First-principles data

Q: What does r2SCAN+rVV10 give for the band of the O-H stretch of OH bonded to Hf and Si (one mode per cell) at the reacting site before the step O-H* + O-HfCl3* → (O)2HfCl2* + HCl (earlier: HfCl4 binds at O-H and loses Cl as HCl) on OH/H-terminated Si(100)-(2×1) (one of each per dimer, all OH on the same side of the dimer row) (cell area 1.2 nm²) (remark: not checked against measurements)?
A: The integrated IR absorption intensity per cell, polarised along the surface normal is 17 km/mol.